Simulation summary

Within GFN1-xTB (tight binding), AlAs₃Ga₂ (Cmc2₁, no. 36) (Cmc21-ordered, unlike-pair fraction 44%) is found to have an energy relative to the Cmc21 order with 33% unlike pairs of -3.590 meV/atom.